{"formula": "Mg2(difluoroterephthalate)(difluoroterephthalate)(pyrazine)", "xc": "PBE-D3", "binding of NF3 [kJ/mol]": 16.6, "density [g/cm³]": 0.744, "largest sphere that fits [Å]": 8.65, "largest sphere that passes [Å]": 7.2}